Calculated properties

Q: What does ωB97M-V//ωB97X-D3(BJ) give for the gas-phase formation of ReHF5 and AlH2F from ReF6 and AlH3 via ligand exchange?
A: The κ_Eckart (highest TS, 100 °C) is 1, the κ_Eckart (highest TS, 200 °C) is 0.99, the κ_Eckart (highest TS, 300 °C) is 0.99 and the κ_Eckart (highest TS, 400 °C) is 0.99.

Q: What does DFT-PBEsol give for Re_4 cluster on 1L-MoTe2 (unreacted with the surface) (remark: the same calculation in r2SCAN+rVV10 missed its lab check; rests on an intact structure that is metastable against reacting with the surface; the flat form isn't level)?
A: The relative energy of the upright or heaped isomer with respect to the flat-lying isomer is -0.93 eV.

Task: estimate the harmonic transition-state theory on r2SCAN+rVV10//rev-vdW-DF2 result for the reaction Sc(cyclo[CCHCHCHCH])Cp2* → ScCp2* + cyclo[CCHCHCHCH]* on Al/Sc-terminated Al3Sc(111) (remark: the same calculation in rev-vdW-DF2 missed its lab check on barriers; the surface itself rearranges; an adsorbate's ring lies on the surface, and has nearly left its metal).
Answer: log10 of the forward rate coefficient in s⁻¹ at 200 °C 4.2, log10 of the forward rate coefficient in s⁻¹ at 300 °C 5.6 and log10 of the forward rate coefficient in s⁻¹ at 400 °C 6.6

Task: estimate the ωB97X-D3(BJ) result for gaseous B(NH2)(NHtBu)2⁺ (doublet, cation of: aminobis(tert-butylamino)borane).
Answer: shortest B–N bond length (central atom to ligand) 1.400 Å, longest B–N distance from the central atom to a ligand 1.467 Å, min ∠N-B-N 109 degrees and widest angle at boron between two B–N bonds 126 degrees

Q: What does DFT-r2SCAN give for an O atom (neighbours In at 2.07 Å (which has 5 O), In at 2.07 Å (5 O), In at 2.09 Å (6 O)) in amorphous In-Ga-O with In:Ga = 2:1 (defect-free, quenched sample 6) (remark: not checked against measurements; a learned potential made the glass)?
A: The O 1s XPS binding energy shift (initial-state approximation) referenced to the mean of all O sites in the defect-free film is -0.44 eV.

Q: What does ωB97X-D3(BJ) give for the transition state for the gas-phase abstraction reaction RhH(CO)4 + Br → Rh(CO)4 + HBr (doublet path)?
A: The modulus of the imaginary frequency ω‡ is 557 cm⁻¹, the internuclear distance R(Rh–Br) of the additional bond between the two reactant fragments is 2.99 Å, the Rh-Br Mayer bond order (extra bond between the reactants) is 0.44, the Hirshfeld group charge Q of the atoms originating from the first reactant is 0.29 e and the total spin population on the atoms of the first reactant is 0.63.

Task: estimate the r2SCAN with a full core hole result for an O atom (of a hydroxyl; neighbours In at 2.10 Å (which has 6 O), In at 2.14 Å (5 O); H at 0.995 Å; 1.0 Å from the defect) at interstitial H (charge +1; as a hydroxyl; nearest metals Zn at 2.6 Å, In at 2.6 Å, Ga at 2.6 Å, In at 2.7 Å and Zn at 2.8 Å) in non-crystalline InGaZnO4 (1 eV broadening, energy scale calibrated to ZnO's measured peak) (remark: not checked against measurements; a learned potential made the glass; includes a lasting rearrangement of the glass).
Answer: peak absorption cross section at the oxygen K edge (1st peak out of 2) 1.45 Mb and σ_abs at O K-edge peak 2 of 2 0.42 Mb

Task: estimate the LDA on r2SCAN+rVV10 geometries result for a shorted capacitor of polar (Pca21) Hf0.5Zr0.5O2 (001) between W(110) electrodes (8 cation planes thick, ordered alloy, bcc W strained to fit the film, abrupt single-domain model, polarization counted from cubic fluorite, with Mg in place of all the outermost cations and 1 O removed for each outermost cation at its top interface, polarized away from the top interface) (remark: not checked against measurements; the film became distorted at an interface).
Answer: change in electron barrier height at the top interface relative to the stoichiometric interface 1.03 eV

Q: What does transition-state theory on ωB97M-V//r2SCAN+rVV10 give for the etch step (*Ge)3GeF + HCl(g) → (*Ge)2GeClF + *GeH (HCl breaking the Ge-Ge back bond) on Ge(111) whose top-layer Ge atoms each carry one F (1.25 nm² cell) (remark: r2SCAN+rVV10 missed its lab check on barriers)?
A: The log10 of the rate in s⁻¹ at which a free site reacts over the barrier with the gas at 1 Torr, 25 °C is -24.9, the log10 of the rate in s⁻¹ at which a free site reacts over the barrier with the gas at 1 Torr, 250 °C is -13.1, the log10 of the rate in s⁻¹ at which a free site reacts over the barrier with the gas at 1 Torr, 600 °C is -6.6 and the log10(k/s⁻¹) from the adsorbed state at 25 °C is -17.7.

Task: estimate the DFT-PBEsol result for the band of the scissor of NH2 bonded to Si (4 modes per cell) at the reacting site after the step Ru(dmbd)(CO)3 → Ru(dmbd)(CO)2* + CO (dmbd = 2,3-dimethylbutadiene) on β-Si3N4(0001) surface terminated with 6.0 NH2 and 6.0 NH per nm² (1.5 nm² cell) (remark: not checked against measurements; the product may have lower forms).
Answer: integrated IR absorption intensity per cell, polarised along the surface normal 90 km/mol

Q: What does ωB97X-D3(BJ) give for the transition state of the gas-phase ligand exchange Ir(hfac)(CO)2 + Si2H6 → IrH(CO)2 + CF3C(O)CHC(CF3)OSiH2SiH3 (singlet path, step 1 of 2; hfac: hexafluoroacetylacetonate)?
A: The d(Ir–O) for the bond broken by the reaction is 2.06 Å, the Ir-O MBO (bond broken on reaction) is 0.44, the d(Si–H) for the bond broken by the reaction is 1.86 Å, the Si-H MBO (bond broken on reaction) is 0.32, the r(Ir–H) for the bond made in the reaction is 1.61 Å and the Mayer bond order (MBO) of the Ir–H bond created during the reaction is 0.64.

Q: What does HSE06 on r2SCAN geometries give for an In atom (bonded to 5 O; 3.25 Å from the defect) at interstitial H (charge +1; as a hydroxyl; nearest metals Zn at 2.5 Å, In at 2.6 Å, In at 2.6 Å, In at 3.3 Å and Zn at 3.4 Å) in amorphous In-Ga-Zn-O (In:Ga:Zn = 4:1:1) (remark: such values missed their lab check, which had only other elements; a learned potential made the glass)?
A: The ¹¹⁵In quadrupolar coupling constant C_Q is 165 MHz.